First-principles data

AlZrHf2N [#36] / AM05 (remark: doubtful: it includes the strain energy of another functional's geometry) / excess enthalpy over a mechanical mixture of Cmcm Hf3AlN and Cmcm Zr3AlN -1.136 meV atom⁻¹